Calculated properties

Calculations on a Bi atom (bonded to 3 Cl) of gaseous bismuth trichloride (BiCl3) (isolated molecule) with r²SCAN ΔSCF on r²SCAN+rVV10 geometries (remark: its lab check passed, but lacked some of these elements) yield a core-level Bi 4f7/2 binding-energy shift (relative to Bi bonded to 3 C in gaseous BiMe3) of 3.31 eV, an initial-state part of the Bi 4f7/2 shift (relative to Bi bonded to 3 C in gaseous BiMe3) of 3.16 eV and a final-state (screening) part of the Bi 4f7/2 shift (relative to Bi bonded to 3 C in gaseous BiMe3) of 0.15 eV.